{"formula": "CsAu2Tl", "sg": "R-3m", "xc": "r2SCAN+rVV10", "density ρ [g cm⁻³]": 9.41, "energy above the convex hull of competing phases [meV/atom]": 124, "E_coh [eV per atom]": 2.78, "total density of states (TDOS) at EF [per eV per atom]": 0.28}
{"formula": "SrHgPb", "sg": "P63mc", "xc": "r2SCAN with spin-orbit coupling", "r2SCAN mean spin splitting at EF [meV]": 81}
{"formula": "MgGa2Te4", "sg": "I-4", "xc": "r2SCAN meta-GGA", "remark": "without LO-TO splitting", "highest-frequency Γ mode without LO–TO splitting [cm^-1]": 253}
{"formula": "LiMgH3", "sg": "R3c", "xc": "at 0 K, r2SCAN", "maximum clamped Pockels coefficient r^S [pm/V]": 2.30, "clamped n³r along the optimal direction [pm/V]": 15.7, "maximum clamped n³r/ε (ε along the applied field) [pm/V]": 1.31}